Simulation summary

Within GGA-PBEsol, Hf2MnRu (Fm-3m) is found to have a computed VBM–CBM gap of 0.0 eV.
Within GGA-PBEsol, rhombohedral NiSi4Ta (R-3m) is found to have a formation energy per atom of -0.3 eV atom⁻¹.
Within r2SCAN meta-GGA, orthorhombic Ge2Si2TiV (F222) is found to have a resistivity ρ at 300 K of 17 micro-ohm cm.
Within r2SCAN meta-GGA, tetragonal Ge3Nb2 (I4/mmm) is found to have a formation energy per atom of -0.2 eV atom⁻¹.
Within RPA@PBEsol, CrFeCoSi (F-43m) (remark: doubtful: it includes the strain energy of another functional's geometry) is found to have a formation energy per atom of -0.2 eV atom⁻¹.
rhombohedral ordered Cd0.8Hg0.2S0.2Te0.8 (R3m) was studied in r2SCAN meta-GGA (remark: without LO-TO splitting), where its highest-frequency Γ mode without LO–TO splitting equals 265 cm-1.
Within RPA@r2SCAN, orthorhombic RuW3 (Immm) is found to have a formation energy per atom of 0.2 eV atom⁻¹.
Within MACE-MPA-0 (machine-learned potential), AuVO3 (R-3) is found to have a volume of 13 Å³ per atom.
Ba4SbP (Cmcm) was studied in r2SCAN meta-GGA (remark: doubtful), where its electronic density of states near the Fermi level (within about 0.4 eV) equals 0.482 states/eV per atom.
rhombohedral Nb5W2 (R-3m) (lattice parameters set to Ta2Nb5 values) was studied in MACE-MPA-0 (machine-learned potential) (remark: without LO-TO splitting), where its highest-frequency Γ mode without LO–TO splitting equals 229 cm-1.
tetragonal HfRuSi2Ti (I-4m2) was studied in RPA@r2SCAN (remark: doubtful: it includes the strain energy of another functional's geometry), where its formation energy per atom equals -0.6 eV atom⁻¹.
Within HSE06 hybrid DFT, hexagonal NSn (P-62m) (remark: without LO-TO splitting) is found to have a highest-frequency Γ mode without LO–TO splitting of 427 cm-1.